Computed values

LiIrTl2H6 (space group P-3m1, #164) was studied in DFT (r2SCAN), where its mean Bader charge (Li) equals 0.88 e, its mean Bader charge (Ir) equals 0.02 e, its mean Bader charge (Tl) equals 0.59 e and its mean Bader charge (H) equals -0.35 e.
Ti13Co8Al9 (space group R3m) was studied in DFT (r2SCAN), where its mean Bader charge (Ti) equals 1.14 e, its mean Bader charge (Co) equals -2.97 e and its mean Bader charge (Al) equals 0.99 e.
La3Ir4Zn4 (space group Immm) was studied in DFT (r2SCAN), where its mean Bader charge (La) equals 1.53 e, its mean Bader charge (Ir) equals -1.35 e and its mean Bader charge (Zn) equals 0.20 e.
Within r²SCAN+rVV10, BiNbF10 (space group P-1, #2) is found to have a mean Bader charge (Bi) of 3.02 e, a mean Bader charge (Nb) of 3.13 e and a mean Bader charge (F) of -0.62 e.
Within r²SCAN+U, Ca3Co2Te2O12 (space group P1, #1) is found to have a mean Bader charge (Ca) of 1.61 e, a mean Bader charge (Co) of 1.80 e, a mean Bader charge (Te) of 3.43 e and a mean Bader charge (O) of -1.28 e.
Within DFT (r2SCAN), Ti4NiSb2 (space group I4/mcm) is found to have a mean Bader charge (Ti) of 1.11 e, a mean Bader charge (Ni) of -1.67 e and a mean Bader charge (Sb) of -1.39 e.
RbLiOsCl6 (space group P312, #149) was studied in r²SCAN+rVV10, where its mean Bader charge (Rb) equals 0.89 e, its mean Bader charge (Li) equals 0.91 e, its mean Bader charge (Os) equals 1.55 e and its mean Bader charge (Cl) equals -0.56 e.
La3CoSi3 (space group P-1, #2) was studied in DFT (r2SCAN), where its mean Bader charge (La) equals 1.23 e, its mean Bader charge (Co) equals -0.66 e and its mean Bader charge (Si) equals -1.01 e.
Within r²SCAN+rVV10, NH4In(HPO3)2 (space group P63mc) is found to have a mean Bader charge (N) of -1.15 e, a mean Bader charge (H) of 0.14 e, a mean Bader charge (In) of 2.14 e, a mean Bader charge (P) of 3.68 e and a mean Bader charge (O) of -1.53 e.
Sr4V4O11 (space group Pm, #6) was studied in r²SCAN+U, where its mean Bader charge (Sr) equals 1.61 e, its mean Bader charge (V) equals 2.03 e and its mean Bader charge (O) equals -1.32 e.
Within r²SCAN+U, erbium cobaltate perovskite is found to have a mean Bader charge (Er) of 2.21 e, a mean Bader charge (Co) of 1.50 e and a mean Bader charge (O) of -1.23 e.
SrGa2Al4 (space group Cmmm, #65) was studied in DFT (r2SCAN), where its mean Bader charge (Sr) equals 1.34 e, its mean Bader charge (Ga) equals -1.49 e and its mean Bader charge (Al) equals 0.41 e.
Within DFT (r2SCAN), CrFe3 (space group Fm-3m, #225) is found to have a mean Bader charge (Cr) of 0.48 e and a mean Bader charge (Fe) of -0.16 e.
Within r²SCAN+rVV10, Cu3Te4 (space group C2/m, #12) is found to have a mean Bader charge (Cu) of 0.18 e and a mean Bader charge (Te) of -0.14 e.
Within DFT (r2SCAN), InNb6Te8 (space group P-6, #174) is found to have a mean Bader charge (In) of 0.48 e, a mean Bader charge (Nb) of 0.97 e and a mean Bader charge (Te) of -0.79 e.
Within DFT (r2SCAN), NdMoBO6 (space group P21/c, #14) is found to have a mean Bader charge (Nd) of 2.35 e, a mean Bader charge (Mo) of 2.77 e, a mean Bader charge (B) of 2.44 e and a mean Bader charge (O) of -1.26 e.